Be2ZnKCsTe4 [C2/m] by r2SCAN+rVV10 => incompressibility 25 GPa
LuV31C31H [I4mm] by r²SCAN => incompressibility 298 GPa
GaInPd10As2 [P4/mmm] by r²SCAN => incompressibility 165 GPa
SmPmF6 [P321] by r²SCAN => incompressibility 130 GPa
In3ScTl4S8 [Cc] by r2SCAN+rVV10 => incompressibility 28 GPa
PbPd2Sm [Fm-3m] by r²SCAN => incompressibility 103 GPa
Sc2Hg3S6 [R-3] by r2SCAN+rVV10 => incompressibility 51 GPa
ordered In0.2Al0.8N [P2_1] by r²SCAN => incompressibility 196 GPa
CdAg2SiS4 [P2_1] by r²SCAN => incompressibility 54 GPa
Ir16ZnSr7O48 [P31m] by r²SCAN => incompressibility 90 GPa
HfGe7Se16 [P-4] by r2SCAN+rVV10 => incompressibility 22 GPa
Ta2Ba3O8 [R-3m] by r²SCAN => incompressibility 75 GPa
La4MgBi2 [I-42d] by r²SCAN => incompressibility 42 GPa
Ca3Sc4O9 [R3] by r²SCAN => incompressibility 147 GPa
Mg7Al22O40 [C2] by r²SCAN => incompressibility 194 GPa
HfCd2PbO6 [R3] by r²SCAN => incompressibility 143 GPa